Computed values

[r2SCAN+rVV10//rev-vdW-DF2] CH3N(CH)CH2CN(CH)CH3 adsorbate on the Al/Co-terminated CoAl(110) facet (remark: the same calculation in rev-vdW-DF2 missed its lab check; the slab's lower magnetic state isn't used): energy of formation from CH4(g), NH3(g) and H2(g) = 7.22 eV
[rev-vdW-DF2] N in place of one Ta atom 4.2 Å below the Si-terminated TaSi2(10-12) surface, N relaxes off the site: vertical offset of N above the highest atoms of the clean substrate = -3.29 Å, off-site displacement of N = 1.45 Å, shortest d(N–Si) = 1.83 Å, net Bader charge of N = -2.03 e, Δr_max (host atoms) = 0.47 Å
[ωB97X-D3(BJ)] gaseous PH2Br, name: bromophosphine: Hirshfeld charge q(P) = 0.10 e, Hirshfeld charge on each H atom = 0.00 e, Hirshfeld charge q(Br) = -0.10 e
[r2SCAN with a full core hole] a-InGaZnO (In:Ga:Zn = 3:1:1), O atom (of a hydroxyl; neighbours Zn at 2.11 Å (which has 4 O), In at 2.26 Å (6 O), In at 2.28 Å (5 O); H at 0.977 Å; 0.98 Å from the defect) at interstitial H (charge +1; as a hydroxyl; nearest metals In at 2.6 Å, In at 2.7 Å, Zn at 2.9 Å, In at 2.9 Å and In at 3.1 Å), broadening of 1 eV, energy axis shifted so the ZnO peak matches experiment (remark: not checked against measurements; a learned potential made the glass): O K-edge XANES peak height (absolute cross section, peak 1 of 4) = 1.23 Mb, cross section at the 2nd of 4 maxima in the O K-edge NEXAFS = 1.14 Mb, photoabsorption cross-section σ at the 3rd of 4 O K-edge peaks = 0.53 Mb, O K-edge NEXAFS peak height (absolute cross section, 4th of 4 peaks) = 0.42 Mb